Computed values

formula	system	theory	remark	isotropic ⁶⁷Zn hyperfine coupling constant [MHz]	principal value of A(⁶⁷Zn) with the smallest magnitude [MHz]	⁶⁷Zn HFC tensor principal value of intermediate magnitude [MHz]	⁶⁷Zn hyperfine principal value (largest in magnitude) [MHz]
low-density amorphous structure of InGaZnO4 at 4.75 grams per cubic centimetre	Zn atom (neighbours O at 1.79, 1.82 and 2.27 Å; nearest metal Zn at 2.90 Å; 2.9 Å from the defect) at an O vacancy (charge +1; the missing O was bonded to 1 In, 1 Ga and 2 Zn; nearest metals Zn at 2.1 Å, Ga at 2.2 Å, In at 2.4 Å, Zn at 2.9 Å and Zn at 2.9 Å)	HSE06 on r2SCAN geometries	not checked against measurements; a learned potential made the glass; the isotropic part lacks core polarization; this form is never the stable one in HSE06	-20.2	-18.2	-19.0	-23.3